Calculated properties

formula	space group	case	theory	longitudinal speed of sound in a polycrystal [km/s]	transverse speed of sound in a polycrystal [km/s]	elastic Debye temperature [K]
tetragonal RhNi$_{3}$	I4/mmm, #139	-	DFT (PBEsol)	6.125	3.283	486.5
pyrite-type ruthenium(IV) sulfide	Pa-3, #205	at 9 GPa	PET-OMAD-S (machine-learned potential)	7.766	4.461	614.6